Calculated properties

tetragonal Al1 Sn2 Y2 in P4/mbm was studied in r2SCAN, where its reflectivity (450 nm) equals 59 %, its reflectivity (550 nm) equals 55 %, its reflectivity (633 nm) equals 55 % and its reflectivity (650 nm) equals 55 %.

orthorhombic Au1 In1 O1 Y4 in Cmcm was studied in r2SCAN, where its reflectivity (450 nm) equals 46 %, its reflectivity (550 nm) equals 51 %, its reflectivity (633 nm) equals 54 % and its reflectivity (650 nm) equals 55 %.